First-principles data

formula	case	method	remark	result
InGaZnO₄ in a low-density amorphous state at 4.75 g/cm³	O atom (neighbours Ga at 1.88 Å (which has 4 O), In at 2.04 Å (4 O), In at 2.19 Å (4 O); 3.09 Å from the defect) at an O vacancy (charge +2; the missing O was bonded to 1 In, 1 Ga and 1 Zn; nearest metals In at 2.4 Å, Zn at 2.5 Å, Ga at 3.0 Å, Ga at 3.4 Å and Zn at 3.8 Å), 1 eV broadening, energy scale calibrated to ZnO's measured peak	LAK with a full core hole on r²SCAN geometries	not checked against measurements; a learned potential made the glass; includes a lasting rearrangement of the glass	O K-edge absorption intensity at the top of peak 1 of 2 (as a cross section) 0.95 Mb; O K-edge XAS peak cross-section (peak 2 of 2) 0.59 Mb
amorphous Ga-Zn oxide (Ga:Zn = 1:1)	O atom (neighbours Ga at 1.93 Å (which has 4 O), Zn at 1.94 Å (4 O), Ga at 2.00 Å (3 O), Zn at 2.07 Å (4 O); 1.7 Å from the defect) at an O vacancy (charge 0; the missing O was bonded to 2 Ga and 1 Zn; nearest metals Ga at 1.4 Å, Zn at 1.8 Å, Ga at 2.0 Å, Zn at 3.1 Å and Zn at 3.2 Å), 1 eV broadening, energy scale calibrated to ZnO's measured peak	r²SCAN with half a core hole	not checked against measurements; a learned potential made the glass	O K-edge absorption intensity at the top of peak 1 of 4 (as a cross section) 0.96 Mb; O K-edge XAS peak cross-section (peak 2 of 4) 1.16 Mb; absolute height of the 3rd of 4 oxygen K-edge absorption peaks 0.85 Mb; photoabsorption cross-section σ at O K-edge peak 4 of 4 0.70 Mb